First-principles data

Formula; Symmetry; System; Theory; Remark; Relaxed work of separation (both faces together) [J/m²]
Cu; Fm-3m; cleavage through a sheet of S on Cu sites in the (111) plane, 4.52 S per nm² or 1 per 4 primitive cells of the plane, neutral cell, cut between atomic planes 2.06 Å apart; r2SCAN+rVV10 on r2SCAN geometries; not checked against measurements; 2.63